Simulation summary

At the optPBE-vdW level, the neutral point defect Na$_{\mathrm{Ba}}$ in NaBa$_{3}$SbO$_{6}$ (R$\bar{3}$c) (44-site supercell) shows a theoretical widest gap near the Fermi level of 3.094 eV and a theoretical gap between filled and empty levels of 0.000 eV.
According to r2SCAN meta-GGA, the point defect P$_{\mathrm{N}}$ (4-fold site) in Ca$_{2}$VN$_{3}$ (Cmc2$_{1}$) (1 of 18 replaced) has a theoretical widest gap near the Fermi level of 2.033 eV and a theoretical gap between filled and empty levels of 2.033 eV.